With DFT (LDA), we obtain for Bi₃SbAsSe₂ (#2) (remark: doubtful: it includes the strain energy of another functional's geometry) an energy relative to the composition-weighted average of Bi₃Sb₂Se₂ and Bi₃As₂Se₂ in their C2/m forms of 5.742 meV atom⁻¹.